Simulation summary

Formula & Space group & Method & Result \\
\hline
CsAcTeSe & #160 & HISS & calculated bandgap 2.97 eV \\
PtPdAgIn & #47 & DFT-PBEsol & compression modulus 168 GPa \\